DFT results

formula, symmetry, system, method, remark, result
alpha-Al2O3, R-3c, "La on Al's site next to a vacancy of O, charge +2, atom: O with 4 Al at 1.85 to 2.16 Å and 1 La at 2.80 Å, 2.6 Å from the defect", r2SCAN, -, net Bader charge on O in the ground state -1.66 e; change in O Bader charge relative to the perfect crystal 0.01 e
"H-containing amorphous SiOCN (11 at.% H, simulated as Si₄₀O₄₀N₁₈C₁₀H₁₄)", -, "reaction Si-O + H2S → Si-SH + H-O of one molecule with one Si-O bond, no molecule present yet, one scissile bond of 1.63 Å chosen for a low-energy TS, Si to be attacked linked to 4 O, leaving-group O linked to 2 Si at 144° to that bond", r2SCAN+rVV10, the glass is a bond-switching model, QTAIM charge of the attacked Si center 3.26 e; Bader charge on the leaving O atom -1.63 e